Compound; Symmetry; Case; Theory; Remark; Length of the most stretched Pt–Al bond at 12.5% tensile strain [Å]; Length of the most stretched Pt–Al bond at 15% tensile strain [Å]; Length of the most stretched Pt–Al bond at 17.5% tensile strain [Å]; Length of the most stretched Pt–Al bond at 18.8% tensile strain [Å]; Length of the most stretched Pt–Al bond at 20% tensile strain [Å]; Length of the most stretched Pt–Al bond at 22.5% tensile strain [Å]
PtAl2; Fm-3m; fluorite structure, uniaxial tension along [221], all other stress components relaxed; r²SCAN; past the first instability in r2SCAN; 2.732; 2.780; 2.833; 2.862; 2.890; 2.957